Simulation summary

α-cristobalite SiO2(101) with 4.9 single silanols per nm², band of the O-H stretch of hydrogen-bonded OH bonded to Si (the lower in wavenumber of 2 such; one mode per cell) at the reacting site after the step O-H* + RuCpEt(CO)2 → O-Ru(C5H5)(CO)2* + C2H6, 1.6 nm² cell by r²SCAN+rVV10 (remark: such values missed their lab check in r2SCAN+rVV10; the product may have lower forms) => harmonic wavenumber 3471 cm^-1, harmonic wavenumber with deuterium substituted for hydrogen 2531 cm^-1